{"formula": "amorphous InGaZnO4 (cooled at 270 K/ps)", "case": "Ga atom (bonded to 4 O; 3.90 Å from the defect) at an O vacancy (charge 0; the missing O was bonded to 2 In and 1 Ga; nearest metals In at 1.7 Å, In at 1.8 Å, Ga at 2.4 Å, Ga at 3.5 Å and In at 3.7 Å)", "xc": "LAK on r2SCAN geometries", "remark": "such values missed their lab check; a learned potential made the glass; includes a lasting rearrangement of the glass", "quadrupole coupling C_Q of ⁷¹Ga [MHz]": -13.9}